DFT results

r²SCAN+rVV10 predicts that ZrCl$_{4}$ adsorbed on the clean Co(0001) surface (not dissociated, surface concentration 1.19E14 cm-2) has a length of the shortest adsorbate-to-surface Zr-Co bond of 2.28 Å, a length of the shortest adsorbate-to-surface Cl-Co bond of 2.48 Å and a largest Zr-Cl bond length change, adsorbed minus free molecule of 0.287 Å.